Calculated properties

RbCaH₃ (space group #221), +2.4% biaxial strain in the (001) plane, other dimensions held by PBEsol (remark: doubtful) -> harmonic average of the effective mass of holes over crystal directions 1.505 mₑ
P₄Ta₂O₁₁ (space group #2) by r2SCAN (remark: doubtful) -> harmonic average of the effective mass of holes over crystal directions 3.288 mₑ
C5H9Br4Hg2NO2 (space group P1) by GAM -> harmonic average of the effective mass of holes over crystal directions 1.706 mₑ
PbCd3S3Se (space group R3m) by N12 -> harmonic average of the effective mass of holes over crystal directions 0.427 mₑ
LuGaH₄F₂ (space group #139) by HSE06 (remark: doubtful) -> harmonic average of the effective mass of holes over crystal directions 0.496 mₑ
RbBaHgBi (space group #216) by r2SCAN -> harmonic average of the effective mass of holes over crystal directions 0.406 mₑ
ZrSi₃C₄ (space group #38) by MN15-L -> harmonic average of the effective mass of holes over crystal directions 1.244 mₑ
Mg₂Cd₅Te₇ (space group #160), +0.75% biaxial strain in the (0001) plane by PBEsol -> harmonic average of the effective mass of holes over crystal directions 0.217 mₑ, E_strain 0.717 meV/atom, direction-averaged in-plane stress σ_ip (positive for tension) 0.517 GPa
Ca₄HgTe₄S (space group #71) by PBEsol (remark: doubtful: the gap is so narrow that the bands may be inverted) -> harmonic average of the effective mass of holes over crystal directions 0.327 mₑ
Mg₃ZnPb₂S₄Se₂ (space group #1), -0.75% biaxial strain in the (001) plane by r2SCAN -> harmonic average of the effective mass of holes over crystal directions 1.507 mₑ, E_strain 0.509 meV/atom, direction-averaged in-plane stress σ_ip (positive for tension) -0.376 GPa
BiGaSO6 (space group P312) by r2SCAN -> harmonic average of the effective mass of holes over crystal directions 0.615 mₑ, Hill-averaged shear modulus G_H 76.48 GPa, Young's modulus (Voigt–Reuss–Hill average) 199.9 GPa, C11 322.4 GPa, C12 155.5 GPa, C13 100.3 GPa
C16H8N2 (space group P-1) by r²SCAN+rVV10 -> harmonic average of the effective mass of holes over crystal directions 2.937 mₑ